Computed values

gas-phase dissociative electron attachment e⁻ + MnCp(CO)2(CNMe) → MnCp(CO)2 + CNMe⁻ (as loosely held pieces), CNMe: methyl isocyanide / B2GP-PLYP-D3(BJ)//ωB97X-D3(BJ) (remark: not checked against measurements; the double hybrid and the other functionals disagree; a ground state's spin is unsure; spin-contaminated) / thermochemical threshold Eth(0 K): 3.40 eV
wurtzite AlN (P63mc), S on N's site next to interstitial N, in its lowest form at each charge / DD-r2SCAN (remark: the pair may not be bound; not checked against measurements) / P_min (q = +1, EF at VBM), lowest principal value of the elastic dipole tensor Pij (P > 0 for expansion): 18.6 eV / middle principal elastic dipole moment at charge +1, Fermi level at VBM (sign convention: positive expands the crystal): 25.4 eV / largest principal elastic dipole component, q = +1, Fermi level referenced to and set at the VBM (positive sign for lattice dilation): 29.2 eV
a 4-atom In cluster on bare wurtzite ZnO(10-10), lowest form found, unreacted with the surface / rev-vdW-DF2 (remark: the same calculation in r2SCAN+rVV10 missed its lab check) / cluster binding energy per atom vs. separated adatoms on the surface (positive = bound): -0.15 eV / binding energy per atom relative to free atoms (positive = bound): 2.26 eV / E_2 + E_2 − EN (adsorbed clusters, N the total number of atoms): 0.57 eV
(100) surface of Si0.5Ge0.5, reconstructed p(2×2) with buckled dimers and initially bare, after adsorbing 8.2 H per square nanometre, 1.23 nm² surface cell / r2SCAN+rVV10 (remark: a rebuilt layer, which a real surface needn't reach; one random arrangement of the alloy) / mean Bader charge of added H bonded to 1 Ge: -0.31 e / mean H-Ge bond length for added hydrogen bonded to 1 Ge: 1.536 angstrom